First-principles data

| crystal | space group | method | K0 [GPa] | experimental value |
|---|---|---|---|---|
| InGa4AlN6 | R3 | PET-OMat-S+D3(BJ) (machine-learned potential) | 169 | - |
| Ag2Cs2Br5I | Fmm2 | PBE | 12 | - |
| TaInB4 (tantalum indium boride) | Pmmm | MACE-MPA-0 (machine-learned potential) | 204 | - |
| Hf3PtSi4 (hafnium platinum silicide) | Pm | MACE-MPA-0 (machine-learned potential) | 121 | - |
| TaN (tantalum nitride) | P63/mmc | r2SCAN | 348 | TaN (phase not stated): bulk modulus 288 GPa |
| Co4Fe2InGe (cobalt iron indium germanide) | P4/nmm | PET-OMat-S (machine-learned potential) | 169 | - |
| ordered Sn0.375Si0.625 | Pmm2 | GFN1-xTB (tight binding) | 75 | - |
| GeSi4C5 | R3m | PET-MAD-S 1.6 (machine-learned potential) | 202 | - |
| intermetallic Ag2CuIn | P3m1 | PET-MAD-S 1.6 (machine-learned potential) | 79 | - |
| intermetallic LiCdGa2 | P2/m | MACE-MPA-0 (machine-learned potential) | 37 | - |
| Ti5SiC6 | P31m | MACE-MPA-0 (machine-learned potential) | 175 | - |
| ordered Hg0.5Zn0.5S | P3m1 | Stillinger-Weber (force field) | 87 | - |